When the 99Ru Mössbauer spectrum of Sc2Ru5AlSi2 (P4/mbm) is calculated with r²SCAN, the average isomer shift relative to Ru metal is -0.35 mm/s.
We ran r²SCAN on the 99Ru Mössbauer parameters of cubic Ru9Zn7Sb8 (Fm-3m) and found that its average isomer shift relative to Ru metal is -0.59 mm/s.
We ran r²SCAN on the 99Ru Mössbauer parameters of tetragonal CaTa2Ru3 (P4/mmm) and found that its average isomer shift relative to Ru metal is -0.07 mm/s.
We ran r²SCAN on the 99Ru Mössbauer parameters of orthorhombic Ti4Ru3Pd (Pmmm) and found that its average isomer shift relative to Ru metal is 0.03 mm/s.
We ran r²SCAN on the 99Ru Mössbauer parameters of rhombohedral Mn6Ru6Ga3Ge (R-3m) and found that its average isomer shift relative to Ru metal is -0.42 mm/s.
We ran r²SCAN on the 99Ru Mössbauer parameters of tetragonal Ru4Al3Si (P4/mmm) and found that its average isomer shift relative to Ru metal is -0.40 mm/s.
When the 99Ru Mössbauer spectrum of Ta4CrRu3 (P4/mmm) is calculated with r²SCAN, the average isomer shift relative to Ru metal is -0.01 mm/s.
We ran r²SCAN on the 99Ru Mössbauer parameters of tetragonal Y4Ru3In (P4/mmm) and found that its average isomer shift relative to Ru metal is -0.17 mm/s.
We ran r²SCAN on the 99Ru Mössbauer spectrum of Zr5Ru19P12 (P-62m) and found that its average isomer shift relative to Ru metal is -0.37 mm/s.
We ran r²SCAN on the 99Ru Mössbauer spectrum of TaV3Ru4 (R-3m) and found that its average isomer shift relative to Ru metal is 0.02 mm/s.
We ran r²SCAN on the 99Ru Mössbauer parameters of tetragonal Y5Ru4Ga (P4/mmm) and found that its average isomer shift relative to Ru metal is -0.18 mm/s.
When the 99Ru Mössbauer spectrum of La2Ru3PtGe4 (P-4m2) is calculated with r²SCAN, the average isomer shift relative to Ru metal is -0.48 mm/s.
We ran r²SCAN on the 99Ru Mössbauer parameters of tetragonal Zr2Ru5InSi2 (P4/mbm) and found that its average isomer shift relative to Ru metal is -0.40 mm/s.
When the 99Ru Mössbauer parameters of monoclinic NbV3Ru6 (P2_1/m) is calculated with r²SCAN, the average isomer shift relative to Ru metal is 0.05 mm/s.
When the 99Ru Mössbauer parameters of monoclinic Nb6FeRu5 (C2/m) is calculated with r²SCAN, the average isomer shift relative to Ru metal is 0.05 mm/s.
When the 99Ru Mössbauer parameters of orthorhombic Sc3Ru4Al (Pmmm) is calculated with r²SCAN, the average isomer shift relative to Ru metal is -0.22 mm/s.